First-principles data

Q: What does CCSD(T)//ωB97X-D3(BJ) give for the gas-phase dissociative ionization e⁻ + GaMe2(OEt) → GaMe2⁺ + OEt + 2 e⁻ (remark: not checked against measurements; a structure keeps a stray imaginary mode)?
A: The thermochemical threshold at 0 K is 10.18 eV.

Task: estimate the r2SCAN-D4//ωB97X-D3(BJ) result for the process e⁻ + Y(OH)3 → Y(OH)2 + OH⁻ (dissociative attachment, gas phase) (remark: not checked against measurements).
Answer: thermochemical threshold at 0 K 3.54 eV

Q: What does ωB97M-V//ωB97X-D3(BJ) give for the gas-phase ion-pair formation e⁻ + SiMe2(OtBu) → SiMe(OtBu)⁺ + CH3⁻ + e⁻ (remark: not checked against measurements)?
A: The thermochemical threshold at 0 K is 9.64 eV.

Task: estimate the r2SCAN-D4//ωB97X-D3(BJ) result for the process e⁻ + C5F10O → CF3CFC(O)CF3 + CF3⁻ (dissociative attachment, gas phase) (parent molecule: perfluoro(3-methyl-2-butanone)) (remark: not checked against measurements).
Answer: thermochemical threshold at 0 K 1.47 eV

Task: estimate the PBE0-D3(BJ)//ωB97X-D3(BJ) result for the electron-induced cleavage of a free Co(SiCl3)(CO)2 molecule into neutral Co(CO)2, the SiCl3⁺ fragment ion and 2 outgoing electrons (remark: not checked against measurements; the double hybrid and the other functionals disagree; a ground state's spin is unsure).
Answer: thermochemical threshold at 0 K 10.11 eV

Task: estimate the CCSD(T)//ωB97X-D3(BJ) result for the gas-phase dissociative electron attachment e⁻ + Ga(Me-amd) → Ga + Me-amd⁻ (Me-amd: N,N'-dimethylacetamidinato) (remark: not checked against measurements).
Answer: thermochemical threshold at 0 K 1.95 eV

Task: estimate the PBE0-D3(BJ)//ωB97X-D3(BJ) result for the process e⁻ + SeCl(NH2) → SeCl + NH2⁻ (dissociative attachment, gas phase) (remark: not checked against measurements).
Answer: thermochemical threshold at 0 K 2.04 eV

Task: estimate the ωB97M-V//ωB97X-D3(BJ) result for dissociative electron attachment to gas-phase AlF2Cl yielding F⁻ and AlFCl (remark: not checked against measurements).
Answer: thermochemical threshold at 0 K 3.30 eV

Task: estimate the r2SCAN-D4//ωB97X-D3(BJ) result for the gas-phase ion-pair formation e⁻ + BF3(OH2) → BF3⁻ + H2O⁺ + e⁻ (remark: not checked against measurements).
Answer: thermochemical threshold at 0 K 13.10 eV

Task: estimate the B2GP-PLYP-D3(BJ)//ωB97X-D3(BJ) result for the gas-phase ion-pair formation e⁻ + BCl3(NCMe) → BCl2(NCMe)⁺ + Cl⁻ + e⁻ (NCMe: acetonitrile) (remark: not checked against measurements).
Answer: thermochemical threshold at 0 K 6.43 eV

Q: What does B2GP-PLYP-D3(BJ)//ωB97X-D3(BJ) give for the gas-phase dissociative electron attachment e⁻ + WHCl2 → WCl2 + H⁻ (remark: not checked against measurements; a ground state's spin is unsure)?
A: The thermochemical threshold at 0 K is 2.43 eV.

Task: estimate the CCSD(T)//ωB97X-D3(BJ) result for the gas-phase dissociative electron attachment e⁻ + AlMe(OH2) → Al(OH2) + CH3⁻ (remark: not checked against measurements; a structure keeps a stray imaginary mode).
Answer: thermochemical threshold at 0 K 2.95 eV

Q: What does PBE0-D3(BJ)//ωB97X-D3(BJ) give for the gas-phase electron-impact dissociative ionization GaFBr2 + e⁻ → Br⁺ + GaFBr + 2e⁻ (remark: not checked against measurements)?
A: The thermochemical threshold at 0 K is 15.23 eV.

Task: estimate the r2SCAN-D4//ωB97X-D3(BJ) result for the gas-phase electron-impact dissociative ionization e + FeCl(CO)4 → Fe(CO)4⁺ + Cl + 2e (remark: not checked against measurements; a ground state's spin is unsure).
Answer: thermochemical threshold at 0 K 10.81 eV

Q: What does PBE0-D3(BJ)//ωB97X-D3(BJ) give for the gas-phase dissociative ionization e⁻ + SiBr(NMe2)3 → Si(NMe2)3⁺ + Br + 2 e⁻ (remark: not checked against measurements)?
A: The thermochemical threshold at 0 K is 9.29 eV.

Q: What does B2GP-PLYP-D3(BJ)//ωB97X-D3(BJ) give for neutral loss of OAc on electron ionization of gaseous TaCl4(OAc) (products: TaCl4⁺ + OAc + 2 e⁻) (remark: not checked against measurements)?
A: The thermochemical threshold at 0 K is 11.48 eV.

Q: What does ωB97M-V//ωB97X-D3(BJ) give for the gas-phase dissociative electron attachment e⁻ + StBu → tBu + S⁻ (parent molecule: tert-butanethiyl radical) (remark: not checked against measurements)?
A: The thermochemical threshold at 0 K is 0.86 eV.

Q: What does PBE0-D3(BJ)//ωB97X-D3(BJ) give for the electron-attachment-induced fragmentation of vapor-phase H3PO3 into PO(OH)2⁻ and neutral H (parent molecule: phosphonic acid) (remark: not checked against measurements)?
A: The thermochemical threshold at 0 K is 1.54 eV.

Task: estimate the ωB97M-V//ωB97X-D3(BJ) result for the gas-phase dissociative electron attachment e⁻ + Sn(NHMe)4 → Sn(NHMe)3⁻ + NHMe (remark: not checked against measurements).
Answer: thermochemical threshold at 0 K 0.69 eV

Task: estimate the ωB97M-V//ωB97X-D3(BJ) result for the gas-phase dissociative ionization e⁻ + SnMeBr → SnBr⁺ + CH3 + 2 e⁻ (remark: not checked against measurements).
Answer: thermochemical threshold at 0 K 9.44 eV

Q: What does PBE0-D3(BJ)//ωB97X-D3(BJ) give for the gas-phase dissociative electron attachment e⁻ + TaCl4(OEt) → TaCl4 + OEt⁻ (remark: not checked against measurements)?
A: The thermochemical threshold at 0 K is 2.48 eV.

Q: What does B2GP-PLYP-D3(BJ)//ωB97X-D3(BJ) give for the gas-phase dissociative electron attachment e⁻ + AlMeI2 → AlI2 + CH3⁻ (remark: not checked against measurements)?
A: The thermochemical threshold at 0 K is 3.36 eV.

Q: What does CCSD(T)//ωB97X-D3(BJ) give for the gas-phase dissociative electron attachment e⁻ + TiCpF → TiCp + F⁻ (remark: not checked against measurements; a ground state's spin is unsure)?
A: The thermochemical threshold at 0 K is 3.45 eV.

Q: What does B2GP-PLYP-D3(BJ)//ωB97X-D3(BJ) give for the gas-phase dissociative ionization e⁻ + BMe3(NCMe) → BMe3⁺ + MeCN + 2 e⁻ (NCMe: acetonitrile) (remark: not checked against measurements)?
A: The thermochemical threshold at 0 K is 9.93 eV.

Task: estimate the PBE0-D3(BJ)//ωB97X-D3(BJ) result for the gas-phase dissociative ionization e⁻ + GaF3(SMe2) → GaF3 + Me2S⁺ + 2 e⁻ (remark: not checked against measurements).
Answer: thermochemical threshold at 0 K 9.80 eV

Task: estimate the PBE0-D3(BJ)//ωB97X-D3(BJ) result for the gas-phase dissociative ionization e⁻ + SiHMe3 → SiHMe2 + CH3⁺ + 2 e⁻ (remark: not checked against measurements).
Answer: thermochemical threshold at 0 K 13.73 eV

Q: What does ωB97M-V//ωB97X-D3(BJ) give for the gas-phase dissociative electron attachment e⁻ + Al(NEtMe)2 → Al(NEtMe) + NEtMe⁻ (remark: not checked against measurements)?
A: The thermochemical threshold at 0 K is 1.22 eV.

Q: What does r2SCAN-D4//ωB97X-D3(BJ) give for dissociative electron attachment to gas-phase ScI2(OH) yielding I⁻ and ScI(OH) (remark: not checked against measurements)?
A: The thermochemical threshold at 0 K is 0.82 eV.

Q: What does PBE0-D3(BJ)//ωB97X-D3(BJ) give for the gas-phase dissociative ionization e⁻ + SeHI → SeH⁺ + I + 2 e⁻ (remark: not checked against measurements)?
A: The thermochemical threshold at 0 K is 11.57 eV.

Q: What does ωB97M-V//ωB97X-D3(BJ) give for the gas-phase dissociative ionization e⁻ + MoCl2(NMe2) → MoCl(NMe2) + Cl⁺ + 2 e⁻ (remark: not checked against measurements)?
A: The thermochemical threshold at 0 K is 17.32 eV.

Task: estimate the PBE0-D3(BJ)//ωB97X-D3(BJ) result for neutral loss of C2H4 on electron ionization of gaseous NiCl2(C2H4) (products: NiCl2⁺ + C2H4 + 2 e⁻) (remark: not checked against measurements; a ground state's spin is unsure).
Answer: thermochemical threshold at 0 K 11.89 eV

Q: What does CCSD(T)//ωB97X-D3(BJ) give for the gas-phase dissociative ionization e⁻ + GeH2(NH2) → GeH(NH2) + H⁺ + 2 e⁻ (remark: not checked against measurements)?
A: The thermochemical threshold at 0 K is 15.28 eV.